A Ti substitutional on Hf in hafnium zirconate in Pc, No. 7 (total magnetic moment 0 μB for q = 0 and 1 μB for q = -1) was studied in HSE06 (remark: the host also self-traps holes; such values missed their lab check), where its full width at half maximum of the emission band at 0 K for hole capture at charge -1 equals 0.54 eV.
A defect pair of a Ge substitutional on Si and a Mg substitutional on Si in 4H-carborundum (first defect on the hexagonal (h) and second on the cubic (k) Si site, net magnetic moment 3 μB when the charge is +1 and 2 μB when it is 0) was studied in HSE06 (remark: the pair isn't bound at some charges; such values missed their lab check), where its luminescence band width at 0 K for capture of an electron by the defect with charge +1 equals 0.33 eV.
Ni on Zn's site in ZnTe in F-43m (net spin 2 μB at charge 0 and 1 μB at charge -1) was studied in DD-r²SCAN (remark: such values missed their lab check), where its luminescence band width at 0 K for capture of an electron by the defect with charge 0 equals 0.11 eV and its full width at half maximum of the emission band at 0 K for hole capture at charge -1 equals 0.12 eV.
S on O's site next to a vacancy of O in beta-Ga2O3 in C2/m (on the O site with 3 Ga neighbours at a mean 1.91 Å and the O site with 4 Ga neighbours at a mean 2.01 Å, net spin 1 μB at charge +3 and 0 μB at charge +2) was studied in HSE06 (remark: one charge is never the lowest (negative U); the same atoms are lower as another defect; the pair isn't bound at some charges; such values missed their lab check), where its luminescence band width at 0 K for capture of an electron by the defect with charge +3 equals 0.61 eV.
Within HISS, a defect pair of a Ga substitutional on Al and a N-site vacancy in wurtzite aluminium nitride in P6$_3$mc, No. 186 (M$_{tot}$ = 1 μ_B at q = 0, M$_{tot}$ = 0 μ_B at q = -1, metastable state at q = 0) (remark: such values missed their lab check) is found to have a luminescence band width at 0 K for capture of an electron by the defect with charge 0 of 0.52 eV and a full width at half maximum of the emission band at 0 K for hole capture at charge -1 of 0.55 eV.
Within HISS, a defect pair of a Mg substitutional on Al and an O-site vacancy in corundum (aluminum(III) oxide) (total magnetic moment 1 μB for q = 0 and 0 μB for q = -1) (remark: such values missed their lab check) is found to have a luminescence band width at 0 K for capture of an electron by the defect with charge 0 of 0.79 eV and a full width at half maximum of the emission band at 0 K for hole capture at charge -1 of 0.82 eV.
Within DD-r²SCAN, a defect pair of a Sn substitutional on Hf and a H interstitial defect in monoclinic hafnium(IV) oxide in P2$_1$/c, No. 14 (M$_{tot}$ = 0 μ_B at q = -1, M$_{tot}$ = 1 μ_B at q = -2, metastable state at q = -2) (remark: one charge is never the lowest (negative U); the pair isn't bound at some charges; the host also self-traps holes; such values missed their lab check) is found to have a full width at half maximum of the emission band at 0 K for hole capture at charge -2 of 0.63 eV.
Within HISS, P on Si's site in ZrSiO4 in I41/amd (net spin 0 μB at charge +1 and 1 μB at charge 0) (remark: one charge is never the lowest (negative U); such values missed their lab check) is found to have a full width at half maximum of the emission band at 0 K for hole capture at charge 0 of 0.60 eV.
Within DD-r²SCAN, a Zr interstitial in monoclinic zirconium(IV) oxide (total magnetic moment 1 μB for q = +3 and 0 μB for q = +2) (remark: the host also self-traps holes; such values missed their lab check) is found to have a full width at half maximum of the emission band at 0 K for hole capture at charge +2 of 0.48 eV.
An O-site vacancy in rhombohedral lanthanum aluminium oxide in R-3c, No. 167 (total magnetic moment 1 μB for q = +1 and 0 μB for q = 0) was studied in DD-r²SCAN (remark: such values missed their lab check), where its luminescence band width at 0 K for capture of an electron by the defect with charge +1 equals 0.53 eV and its full width at half maximum of the emission band at 0 K for hole capture at charge 0 equals 0.56 eV.
A defect pair of a Zn substitutional and a Si interstitial in diamond cubic elemental silicon in Fd-3m, No. 227 (total magnetic moment 0 μB for q = +2 and 1 μB for q = +1) was studied in DD-r²SCAN (remark: it has rearranged away from the named sites; such values missed their lab check), where its luminescence band width at 0 K for capture of an electron by the defect with charge +2 equals 0.05 eV and its full width at half maximum of the emission band at 0 K for hole capture at charge +1 equals 0.05 eV.
A H interstitial defect in magnesium monoxide in Fm-3m, No. 225 (total magnetic moment 1 μB for q = 0 and 0 μB for q = -1) was studied in DD-r²SCAN (remark: one charge is never the lowest (negative U); such values missed their lab check), where its full width at half maximum of the emission band at 0 K for hole capture at charge -1 equals 0.82 eV.
An O-site vacancy in quartz-type germanium(IV) oxide (M$_{tot}$ = 1 μ_B at q = +1, M$_{tot}$ = 0 μ_B at q = 0, metastable state at q = +1) was studied in HISS (remark: one charge is never the lowest (negative U); such values missed their lab check), where its luminescence band width at 0 K for capture of an electron by the defect with charge +1 equals 0.63 eV.
Si on Ga's site next to a vacancy of In in InGaZnO4 in P2/m (with its cations ordered, on the In site with 6 O neighbours at a mean 2.19 Å, net spin 2 μB at charge 0 and 1 μB at charge -1) was studied in DD-r²SCAN (remark: one charge is never the lowest (negative U); the same atoms are lower as another defect; such values missed their lab check), where its luminescence band width at 0 K for capture of an electron by the defect with charge 0 equals 0.52 eV.
Within HISS, As on Ga's site next to interstitial H in zinc-blende GaAs in F-43m (net spin 0 μB at charge +1 and 1 μB at charge 0, in a metastable form at charge +1) (remark: one charge is never the lowest (negative U); such values missed their lab check) is found to have a luminescence band width at 0 K for capture of an electron by the defect with charge +1 of 0.14 eV and a full width at half maximum of the emission band at 0 K for hole capture at charge 0 of 0.13 eV.
Within HSE06, a defect pair of a Ga substitutional on In and an In-site vacancy in bixbyite diindium trioxide (In sites with 6 O ligands, mean bond length 2.19 Å, and 6 O ligands, mean bond length 2.19 Å, net spin moment 1 μB when the charge is 0 and 0 μB when it is -1) (remark: a lower electronic state was found; the host also self-traps holes; such values missed their lab check) is found to have a full width at half maximum of the emission band at 0 K for hole capture at charge -1 of 0.49 eV.